DFT results

HfZrTi$_2$Se$_8$ (Pmm2); MACE-MPA-0 (machine-learned potential); formation enthalpy: -0.9 eV per atom
LiBiNb$_2$O$_6$ (P4/mmm); revPBE (remark: doubtful: it includes the strain energy of another functional's geometry); formation enthalpy: -2.0 eV per atom
CsRbSnCl$_6$ (F-43m); PBE; formation enthalpy: -1.5 eV per atom
Sn2ZrHfO6 (R3m); MACE-MPA-0 (machine-learned potential); formation enthalpy: -2.6 eV per atom